Simulation summary

YH3O3 (space group P63/m), on the lattice of PrH3O3
functional: DFT-PBE
hole effective mass (harmonic mean over directions): 1.133 mₑ

platinum nickel silicide PtNi3Si4 (space group R3), at 12 GPa
functional: MS2
mean density of states in a window of roughly ±0.2 eV centred on EF: 0.325 states/eV per atom

GeSi3C3Sn (space group P3m1), +0.5% uniaxial strain along [1-100]
functional: DFT-PBEsol
length of lattice vector a: 3.364 Å
lattice constant c: 11.44 Å
crystallographic density Dx: 4.630 g cm⁻³
mean distance to the closest neighbouring atom: 1.962 Å
maximum distance from Ge to its first-shell neighbors: 2.289 Å

yttrium scandium gallium nitride Y3Sc2GaN6 (space group P3m1)
functional: DFT-PBEsol
remark: doubtful: the gap is so narrow that the bands may be inverted
electron effective mass m*: 0.24 mₑ